DFT results

| formula | symmetry | case | theory | result |
|---|---|---|---|---|
| ZrNi3 | P6_3/mmc | - | r2SCAN | crystal density 8.66 g/cc; atomization energy per atom 5.35 eV per atom; density of states at the Fermi level 0.177 per eV per atom |
| WBO3 | R-3c | - | r2SCAN | crystal density 8.03 g/cc; energy relative to competing phases 326 meV per atom; atomization energy per atom 6.43 eV per atom |
| VFeSb | F-43m | - | r2SCAN | crystal density 7.56 g/cc; energy relative to competing phases 58 meV per atom; atomization energy per atom 4.09 eV per atom; density of states at the Fermi level 0.22 per eV per atom |
| Tb6OsIr | I222 | ISPIN = 1 | r2SCAN | crystal density 10.67 g/cc; density of states at the Fermi level 0.844 per eV per atom |